First-principles data

compound  theory  remark  result
monolayer PtS₂/W(110)  r2SCAN+rVV10 with HSE06 band edges  the sheet didn't stay whole; this method failed a lab check: a barrier's change between two contacts, against spectra  electron barrier 1.34 eV; hole barrier 1.31 eV
InSb(110)/orthorhombic SrZrO₃(001) stack  r2SCAN+rVV10  -  work of separation 0.75 J/m²; shortest distance across 2.15 Å; interface dipole 0.83 eV
YAg(100)/PrOBr(001) stack  r2SCAN+rVV10  -  shortest distance across 2.88 Å; interface dipole -0.02 eV
Pt₂Sn₃ on AlN(0001̄)  r²SCAN  -  interface energy 1.69 J/m²